Simulation summary

Task: estimate the B3LYP-D4/C-PCM with 12 explicit outer waters result for [AgBr(H2O)3] in aqueous solution (singlet tetrahedral complex).
Answer: d_avg(Ag–Br) 2.586 Å, mean Ag–O(aqua) distance 2.500 Å, total number of HBs donated to the outer solvating waters 5 and H-bond count with outer waters (solute as acceptor) 5